Calculated properties

## Sr4V3O10 (space group Immm)
r²SCAN+U results
states at the Fermi level per eV per atom of its element (Sr 4d): 0.015
states at the Fermi level per eV per atom of its element (V 3d): 0.53
states at the Fermi level per eV per atom of its element (O 2p): 0.059

## AuAs2Te (space group P2/m)
r²SCAN results
states at the Fermi level per eV per atom of its element (Au 5d): 0.14
states at the Fermi level per eV per atom of its element (As 4s): 0.029
states at the Fermi level per eV per atom of its element (As 4p): 0.39
states at the Fermi level per eV per atom of its element (Te 5s): 0.038
states at the Fermi level per eV per atom of its element (Te 5p): 0.43

## MgNiCuZn (space group F-43m)
r²SCAN results
states at the Fermi level per eV per atom of its element (Ni 3d): 0.59
states at the Fermi level per eV per atom of its element (Cu 3d): 0.080
states at the Fermi level per eV per atom of its element (Zn 3d): 0.008

## Ba3Ag4As4 (space group Immm)
r²SCAN+rVV10 results
states at the Fermi level per eV per atom of its element (Ba 5d): 0.11
states at the Fermi level per eV per atom of its element (Ag 4d): 0.029
states at the Fermi level per eV per atom of its element (As 4s): 0.012
states at the Fermi level per eV per atom of its element (As 4p): 0.17

## monoclinic Ca3Zn2Si2 (space group C2/m)
r²SCAN results
states at the Fermi level per eV per atom of its element (Ca 3d): 0.38
states at the Fermi level per eV per atom of its element (Zn 3d): 0.006
states at the Fermi level per eV per atom of its element (Si 3p): 0.36

## Ti2Ir5GaB2 (space group P4/mbm)
r²SCAN results
states at the Fermi level per eV per atom of its element (Ti 3d): 0.61
states at the Fermi level per eV per atom of its element (Ir 5d): 0.37
states at the Fermi level per eV per atom of its element (Ga 4s): 0.042
states at the Fermi level per eV per atom of its element (Ga 4p): 0.098
states at the Fermi level per eV per atom of its element (B 2p): 0.065

## Pt3CuAu2 (space group P-3m1)
r²SCAN results
states at the Fermi level per eV per atom of its element (Pt 5d): 0.64
states at the Fermi level per eV per atom of its element (Cu 3d): 0.19
states at the Fermi level per eV per atom of its element (Au 5d): 0.086

## tetragonal CuAuGa2Te4 (space group I-42m)
r²SCAN+rVV10 results
states at the Fermi level per eV per atom of its element (Cu 3d): 0.014
states at the Fermi level per eV per atom of its element (Au 5d): 0.010
states at the Fermi level per eV per atom of its element (Ga 4s): 0.002
states at the Fermi level per eV per atom of its element (Ga 4p): 0.001
states at the Fermi level per eV per atom of its element (Te 5s): 0.00
states at the Fermi level per eV per atom of its element (Te 5p): 0.018